clean Si(100)-p(2×2) with buckled dimers, surface Si atom (bonded to 3 Si, and to Br and Ti of the adsorbate; 0.6 Å below the adsorbate-free surface's top heavy atom; one of 2 alike) beside reacted TiBr4 (split into Br3Ti (on Si) and Br (on Si)), coverage 0.85 per nm²; HSE06 ΔSCF on r²SCAN+rVV10 geometries (remark: its lab check passed, but had no case like this; other products may be lower); EB(Si 2p3/2) (adsorbate-free surface E_vac = 0, calibrated to one experimental line) 105.15 eV; Si 2p3/2 chemical shift referenced to the substrate's own Si 2p3/2 line 0.85 eV